DFT results

DFT-PBEsol gives NaLiCu2O4 (P-1, No. 2) an electronic contribution to the dielectric constant of 6.59, a lowest zone-center optical phonon frequency of 117 cm⁻¹, a highest Γ-point phonon frequency including LO–TO splitting of 703 cm⁻¹ and a vibrational frequency of lithium moving in phase with its own copies of 252 cm⁻¹. DFT-r2SCAN predicts that CuGaSi2As4 (I-4) has an electronic contribution to the dielectric constant of 13.32. DFT-r2SCAN predicts that KNaTeS2 (Cmc2_1, No. 36) has an electronic contribution to the dielectric constant of 6.53. DFT-r2SCAN gives lithium scandium tetrafluoride (I4_1/a, No. 88) an electronic contribution to the dielectric constant of 2.44, a lowest zone-center optical phonon frequency of 157 cm⁻¹, a highest Γ-point phonon frequency including LO–TO splitting of 649 cm⁻¹ and a mean polar phonon frequency of 220 cm⁻¹. DFT-r2SCAN gives RbHClF (Pmn2_1, No. 31) an electronic contribution to the dielectric constant of 2.09, a lowest zone-center optical phonon frequency of 33 cm⁻¹, a highest Γ-point phonon frequency including LO–TO splitting of 2824 cm⁻¹ and a mean polar phonon frequency of 83 cm⁻¹. DFT-r2SCAN predicts that Tl2CdSe2 (I-42d, No. 122) has an electronic contribution to the dielectric constant of 10.40. DFT-r2SCAN predicts that Li2PbSiO4 (Pmn2_1, No. 31) has an electronic contribution to the dielectric constant of 3.82, a lowest zone-center optical phonon frequency of 58 cm⁻¹, a highest Γ-point phonon frequency including LO–TO splitting of 987 cm⁻¹ and a mean polar phonon frequency of 149 cm⁻¹. DFT-r2SCAN predicts that NbSe2I2 (P-1, No. 2) has an electronic contribution to the dielectric constant of 6.81. DFT-PBEsol predicts that Tb2Cd3Si3O12 (Ia-3d, No. 230) has an electronic contribution to the dielectric constant of 3.99, a lowest zone-center optical phonon frequency of -23 cm⁻¹ and a highest Γ-point phonon frequency including LO–TO splitting of 947 cm⁻¹. DFT-r2SCAN gives AcBiNb2O8 (C2, No. 5) an electronic contribution to the dielectric constant of 5.14, a lowest zone-center optical phonon frequency of 61 cm⁻¹, a highest Γ-point phonon frequency including LO–TO splitting of 786 cm⁻¹ and a mean polar phonon frequency of 85 cm⁻¹. DFT-r2SCAN gives Na2BaAg2Se3 (P-4m2, No. 115) an electronic contribution to the dielectric constant of 6.41. DFT-r2SCAN predicts that Hf2Te4O11Cl2 (P-1, No. 2) has an electronic contribution to the dielectric constant of 4.30. DFT-r2SCAN gives AgBiO2 (P2_1/m, No. 11) an electronic contribution to the dielectric constant of 5.72, a lowest optic-mode frequency ω_opt,min of 56 cm⁻¹ and a highest Γ-point phonon frequency including LO–TO splitting of 625 cm⁻¹. DFT-r2SCAN predicts that Ba5O4(O2) (Cm, No. 8) has an electronic contribution to the dielectric constant of 3.83, a lowest zone-center optical phonon frequency of 43 cm⁻¹, a highest Γ-point phonon frequency including LO–TO splitting of 931 cm⁻¹ and a mean polar phonon frequency of 116 cm⁻¹. DFT-PBEsol predicts that PaO(IO4) (Pna2_1, No. 33) has an electronic contribution to the dielectric constant of 6.11, a lowest zone-center optical phonon frequency of 38 cm⁻¹, a highest Γ-point phonon frequency including LO–TO splitting of 765 cm⁻¹, a phonon contribution to the static relative permittivity of 33.9 and a mean polar phonon frequency of 127 cm⁻¹. DFT-r2SCAN gives orthorhombic potassium thioantimonate an electronic contribution to the dielectric constant of 3.60, a lowest zone-center optical phonon frequency of 16 cm⁻¹, a highest Γ-point phonon frequency including LO–TO splitting of 389 cm⁻¹ and a mean polar phonon frequency of 91 cm⁻¹.